Within r2SCAN meta-GGA, Ti at the Σ11 (332)[1-10] symmetric tilt grain boundary in bcc Mo (one solute atom per 0.93 nm²) (remark: only its sign was checked against measurements) is found to have a free-surface minus interface segregation energy per solute atom (Rice-Wang, negative = embrittling), with the most stable site on either fracture surface of -0.25 eV and a ΔW_sep per unit area with the solute on its preferred fracture surface, at the most stable site of -0.04 J/m^2.